Simulation summary

With GLLB-SC, we obtain for trigonal ordered In0.5Al0.5N in P3m1, trigonal a calculated band gap E_g of 2.0 eV. In experiments on In0.5Al0.5N (alloy, wurtzite, P63mc), the optical gap is 2.56 eV (film, sputtered on sapphire, degenerate n-type 10^20-10^21 cm-3, Burstein-Moss shifted).
Calculations on monoclinic HfTaC2 in P2/m, monoclinic (chemically ordered, P2/m) with DFT (PBE) yield a calculated band gap E_g of 0.0 eV.